DFT results

crystal & space group & case & functional & remark & result \\
\hline
bare rutile SnO2(110) & - & ordered monolayer of the thiol C18H38S (R-SH → RS* + H*, R = octadecyl, H* on a surface anion), molecular coverage 2.33 nm⁻², 1 per periodic cell & r²SCAN+rVV10 on rev-vdW-DF2 geometries & not checked against measurements; sensitive to the slab's thickness & reaction energy per molecule (from the uncoated surface and the gas, negative if favourable) -3.67 eV \\
Si0.5Ge0.5(100)-(2×1), with one H on each dimer atom & - & O atom (in O3Ru; bonded to Ru, and to Si of the surface) of reacted RuO4 (split into O3Ru (on Ge and Si) and O (on Si)), coverage 0.82 per nm² & r²SCAN ΔSCF on r²SCAN+rVV10 geometries & not checked against measurements; one random arrangement of the alloy; other products may be lower & core-level O 1s binding-energy shift (relative to O bonded to Ru in gaseous RuO4) -4.13 eV; initial-state part of the O 1s shift (relative to O bonded to Ru in gaseous RuO4) -2.55 eV; final-state (screening) part of the O 1s shift (relative to O bonded to Ru in gaseous RuO4) -1.58 eV \\
Al1 Ru1 & Pm-3m & (2 -1 1) face, unreconstructed, vicinal to Al-ended (100), third lowest-energy edge termination in PBEsol at midway chemical potentials, whose least coordinated atom is Ru with 8 neighbours, with 1 fewer Al atom per period than the crystal and its terraces would have & RPBE on rescaled PBEsol geometries & not checked against measurements & surface energy (chemical potentials midway between the pure elements' limits) 2.36 J/m² \\
O_Se in free-standing monolayer 2H-MoSe2 & - & - & rev-vdW-DF2 & - & most stable charge with Fermi level in mid gap 0.00 e \\
zinc-blende CdS & F-43m & interstitial C & r²SCAN & the spin is unsure; a lower state may be missing & local moment on the C atom (charge 0, in its PAW sphere) 0.62 μB \\
freestanding (010)-oriented HfO2 thin film 6 cation layers thick, cut from the ferroelectric orthorhombic Pca2_1 phase & - & top and bottom surfaces each with 2 NH replacing oxygen per 26 Å² cell, polar direction c & one-shot HSE06 on r²SCAN+rVV10 orbitals and geometries & not checked against measurements & surface energy (mean of both faces, relative to the crystal and free NH3 and H2O at 0 K) 2.95 J/m²; energy relative to the bulk monoclinic (P21/c) phase and free NH3 and H2O at 0 K 879.6 meV per cation; energy of the crystal that it was cut from relative to the bulk monoclinic (P21/c) phase 71.9 meV per cation; energy change from the bare film (per O replaced by NH, taking up NH3 and giving off H2O, negative if favorable) 0.835 eV \\
isolated neutral Sc–Zr diatomic system & - & lowest electronic state found, relative to the separated-atom limit & scalar-relativistic PBE0 & not checked against measurements & interaction energy (2 Å apart) -0.960 eV; interaction energy (2.2 Å apart) -1.430 eV \\
reaction RuCp2(g) + 5 H2(g) → Ru(s) + 5 C2H4(g) & - & - & ωB97M-V with measured sublimation enthalpies & this method missed its lab check & reaction enthalpy at 298 K -0.01 eV \\
wurtzite GaN with Gd on 16.7% of the cation sites & - & (0001) film at -1% biaxial strain, one quasi-random Ga40Gd8N48 cell, uniform polarization reversal through the layered hexagonal structure & r²SCAN+rVV10 & this method missed its lab check; real films switch at far lower fields & intrinsic coercive field from the path's steepest slope (forward) 41.5 MV/cm; intrinsic coercive field from the path's steepest slope (backward) 40.3 MV/cm \\
gaseous PhNO2 & - & name: nitrobenzene & ωB97M-V//ωB97X-D3(BJ) & not checked against measurements & vertical electron affinity 0.58 eV; anion vertical detachment energy 1.36 eV \\
amorphous InGaZnO4 generated with a cooling rate of 270 K/ps & - & O atom (bonded to 2 Ga and 1 Zn; 2.93 Å from the defect) at an O vacancy (charge +2; the missing O was bonded to 1 In, 1 Ga and 2 Zn; nearest metals Ga at 2.2 Å, In at 2.4 Å, Zn at 2.7 Å, Zn at 2.9 Å and Ga at 3.3 Å) & r²SCAN & not checked against measurements; a learned potential made the glass; without the cell's charged background, about 0.2 eV higher per unit of positive charge; with the core hole its sign may differ & initial-state O 1s binding-energy shift (relative to its element's mean in the defect-free film) 0.19 eV; initial-state O 1s binding-energy shift (relative to the same atom without the defect) 0.35 eV \\
α-cristobalite SiO2(101) surface with 4.9 single silanol groups per nm² & - & N atom (in C10H26HfN3; bonded to H, C and Hf; accepting an H bond from O) of the adsorbed product of the step O-Hf(NEt2)3* → O-Hf(NHEt)(NEt2)2* + CH2=CH2 (earlier: Hf(NEt2)4 binds at O-H and loses NEt2 as HNEt2), adsorption density 0.61 nm⁻² & r²SCAN on r²SCAN+rVV10 geometries & the product may have lower forms & Bader charge of N (ground state) -1.33 e; Bader charge of N (with the core hole, counting its charge) -1.23 e; adsorbate's gain of Bader electrons with the core hole (which overstates the charge transfer) 0.15 \\
amorphous InZnO_x (In/Zn = 1/1) & - & Zn atom (neighbours O at 1.86, 1.93 and 2.12 Å; nearest metal In at 2.89 Å; 1.92 Å from the defect) at an O vacancy (charge +1; the missing O was bonded to 2 In and 2 Zn; nearest metals Zn at 1.9 Å, In at 2.0 Å, In at 2.1 Å, Zn at 2.3 Å and Zn at 3.1 Å) & r²SCAN & a learned potential made the glass; it may ionize in a larger cell; this form is never the stable one in HSE06 & net s spin on the atom (in its PAW sphere) 0.025 electrons; net p spin on the atom (in its PAW sphere) 0.032 electrons; net d spin on the atom (in its PAW sphere) 0.012 electrons \\
β-Si3N4 & P6_3/m & Ta_Si, M_tot = 1 μ_B at q = -2, M_tot = 0 μ_B at q = -3 & r²SCAN & such energies were too low in their lab check & vertical photoionization energy (electron release from charge -3) 1.80 eV; vertical emission energy if radiative (hole capture at charge -3) 3.19 eV \\
isolated neutral Zn–Te diatomic system & - & head-on approach along the lowest potential curve found, at the stated c.m. energy & scalar-relativistic r²SCAN & not checked against measurements & distance of closest approach (at 1 eV) 1.919 Å; distance of closest approach (at 3 eV) 1.804 Å; distance of closest approach (at 10 eV) 1.601 Å; distance of closest approach (at 30 eV) 1.370 Å; distance of closest approach (at 100 eV) 1.105 Å; distance of closest approach (at 300 eV) 0.881 Å \\
amorphous In-Ga-Zn oxide (In:Ga:Zn = 2:1:3) & - & O atom (bonded to 1 In and 2 Zn at 1.84 to 2.11 Å), defect-free, quenched sample 2 & r²SCAN & such values missed their lab check; a learned potential made the glass & quadrupole coupling C_Q of ¹⁷O 4.02 MHz; field-gradient asymmetry η 0.36 \\